Computed values

Formula, Symmetry, System, Functional, a [Å], Lattice parameter b [Å], Lattice parameter c [Å], Mass density [g/cm³], Average nearest-neighbor distance [Å], Conventional unit cell angle β [deg]
monoclinic MnZnY2O6, C2/m, magnetic ordering: ferromagnetic, DFT (PBEsol), 9.276, 5.283, 5.356, 5.996, 1.964, 123.7